[r2SCAN+rVV10] La5Y3S8 (R-3m, No. 166), P at the S position (next to 3 La and 3 Y), 6.25% P: calculated gap between filled and empty levels = 0.000 eV
[BEEF-vdW] Sr3Cu2Ga7 (C2/m), (100) surface, 4.6 Å film: calculated band gap = 0.00 eV
[r²SCAN] BaNiF6, (11-20)-oriented film, about 11 Å thick, with Br for the outermost F: density of states within about 0.2 eV of the Fermi level = 0.332 states/eV per atom, spin polarisation near the Fermi level = -27.51 %, largest spin moment on one atom = 1.803 μB
[HSEsol] Ba5Sn2Bi (I4/mcm, No. 140): density of states within about 0.4 eV of the Fermi level = 0.376 states/eV per atom